DFT results

Task: estimate the r2SCAN molecular dynamics result for the recoil ejection of Al from the surface of (110) surface of aluminum, initially bare, with 6.7 bromine atoms added per square nanometer (kick along the outward normal to the Al atom, which has 7 Al-Al and 2 Al-Br bonds to the surface and lies 2.24 Å below the highest atom, 0.90 nm² cell at 0 K, one trajectory after a recoil of 9.541 eV, the departing fragment being the kicked atoms with any ligands that hung on them, less any that have broken away).
Answer: total on-site magnetic moment of the departing fragment's atoms at 6.6 fs 0.00 μB, total on-site magnetic moment of the departing fragment's atoms at 13.85 fs 0.00 μB, total on-site magnetic moment of the departing fragment's atoms at 21.97 fs 0.00 μB, total on-site magnetic moment of the departing fragment's atoms at 44 fs 0.14 μB, total on-site magnetic moment of the departing fragment's atoms at 149.56 fs 0.00 μB and total on-site magnetic moment of the departing fragment's atoms at 211.89 fs 0.00 μB

Task: estimate the r2SCAN molecular dynamics result for the recoil ejection of SiH from the surface of Si–H- and NH-bearing β-Si3N4(0001) (6.0 and 6.0 per nm² respectively) (SiH launched outward along the surface normal with 19.9 eV, all its atoms at one velocity, 3 Si-N surface bonds, Si 1.16 Å below the highest atom, 1.50 nm² cell at 0 K, single run, the outgoing fragment being the kicked atoms with any ligands still hanging on, minus any that broke away) (remark: may be off, as the trajectory didn't conserve energy well).
Answer: total on-site magnetic moment of the departing fragment's atoms at 225.44 fs 0.00 μB, total on-site magnetic moment of the departing fragment's atoms at 270.78 fs 0.00 μB and total on-site magnetic moment of the departing fragment's atoms at 409.26 fs 0.00 μB

Q: What does r2SCAN molecular dynamics give for the recoil ejection of ZrBr3 from the surface of bromine-modified monoclinic ZrO2(-111) (formerly bare, O substituted by 2 Br, 6.8 per nm²) (ZrBr3 launched outward along the surface normal with 2.348 eV, all its atoms at one velocity, 3 Zr-Br surface bonds, Zr 2.12 Å below the highest atom, 1.33 nm² cell at 0 K, single run, the outgoing fragment being the kicked atoms with any ligands still hanging on, minus any that broke away) (remark: may be off, as the trajectory didn't conserve energy well)?
A: The total on-site magnetic moment of the departing fragment's atoms at 545.03 fs is 0.00 μB and the total on-site magnetic moment of the departing fragment's atoms at 701.02 fs is 0.00 μB.

Q: What does r2SCAN molecular dynamics give for the recoil ejection of AlF from the surface of α-Al2O3(0001), initially bare, with O replaced by 2 F at 10.2 per nm² (collective outward surface-normal recoil of 19.17 eV on AlF with its co-shared ligands, 1 Al-O, 3 Al-F and 1 F-Al substrate bonds, Al 2.74 Å below the highest atom, 1.37 nm² cell, 0 K, one trajectory, ejecta = kicked atoms and ligands that came along, less those that separated)?
A: The total on-site magnetic moment of the departing fragment's atoms at 72.32 fs is 0.00 μB, the total on-site magnetic moment of the departing fragment's atoms at 113.93 fs is 0.00 μB, the total on-site magnetic moment of the departing fragment's atoms at 163.69 fs is 0.00 μB, the total on-site magnetic moment of the departing fragment's atoms at 218.76 fs is 0.00 μB and the total on-site magnetic moment of the departing fragment's atoms at 293.63 fs is 0.00 μB.

Task: estimate the r2SCAN molecular dynamics result for the recoil ejection of TiF from the surface of fluorinated anatase TiO2(001), with 4.7 terminal F per nm² (kick along the outward normal to the group TiF as a whole, which has 4 Ti-O bonds to the surface and whose Ti lies 1.45 Å below the highest atom, 1.28 nm² cell at 0 K, one trajectory after a recoil of 15.42 eV, the departing fragment being the kicked atoms with any ligands that hung on them, less any that have broken away).
Answer: total on-site magnetic moment of the departing fragment's atoms at 94.18 fs 0.36 μB, total on-site magnetic moment of the departing fragment's atoms at 111.55 fs 0.38 μB and total on-site magnetic moment of the departing fragment's atoms at 131.7 fs 0.68 μB